{"compound": "amorphous InGaZnO4 of low density (4.75 g/cm³)", "system": "In atom (bonded to 5 O at 2.06 to 2.22 Å), defect-free, quenched sample 3", "method": "LAK on r²SCAN geometries", "remark": "such values missed their lab check, which had only other elements; a learned potential made the glass", "QCC C_Q for In-115 [MHz]": 186}